The (010) surface of GaAlP$_2$ in Pmc2$_1$ (slab thickness = 20.2 Å) was studied in PBE+D3, where its electron affinity equals 3.96 eV.